Calculated properties

At the HSE06-D3(BJ)//r2SCAN+rVV10 level, the etch step (*NH)Si(CH3)3 + HF(g) → *NH2 + SiF(CH3)3(g) (HF breaking the last Si-N back bond) on α-cristobalite SiO2 cut along the (101) plane and hydroxylated to 4.9 Q³ Si–OH groups per nm² (lateral cell size: 1.63 nm²) (remark: not checked against measurements; a proton is already shared or passed in the adsorbed state) shows a ΔE_ads prior to reaction (< 0 when bound) of -0.76 eV.